Within DFT-r2SCAN, NbMo5 (space group Cmmm, #65) (remark: without LO-TO splitting) is found to have a highest phonon wavenumber at q = 0 (without LO–TO splitting) of 270 cm^-1.
Sr2Ca2Bi2S (space group I4/mmm) (-4.5% uniaxial strain along [001], other dimensions held) was studied in PET-MAD-S 1.6 (machine-learned potential) (remark: without LO-TO splitting), where its highest phonon wavenumber at q = 0 (without LO–TO splitting) equals 380 cm^-1.
Within SevenNet-0 (machine-learned potential), KS8 (space group I-4m2, #119) (remark: doubtful: it relaxed to a cell whose proportions differ from the given one's by over 8%; without LO-TO splitting) is found to have a highest phonon wavenumber at q = 0 (without LO–TO splitting) of 624 cm^-1.
Within DFT-PBEsol, Li2SiS3 (space group Cmc2_1, #36) (at 4 GPa) (remark: without LO-TO splitting) is found to have a highest phonon wavenumber at q = 0 (without LO–TO splitting) of 607 cm^-1.
SnFBr (space group C2/m, #12) was studied in r2SCAN+rVV10 (remark: without LO-TO splitting), where its highest phonon wavenumber at q = 0 (without LO–TO splitting) equals 323 cm^-1.
Within PET-OMat-S (machine-learned potential), YFe2P2 (space group I4/mmm, #139) (on the lattice of YRu2P2) (remark: without LO-TO splitting) is found to have a highest phonon wavenumber at q = 0 (without LO–TO splitting) of 322 cm^-1.
Within PET-OMAD-S (machine-learned potential), TiSi2C3 (space group P3m1, #156) (remark: without LO-TO splitting) is found to have a highest phonon wavenumber at q = 0 (without LO–TO splitting) of 859 cm^-1.
Within DFT-r2SCAN, Ga3Al2P2Sb3 (space group R3m) (remark: without LO-TO splitting) is found to have a highest phonon wavenumber at q = 0 (without LO–TO splitting) of 424 cm^-1.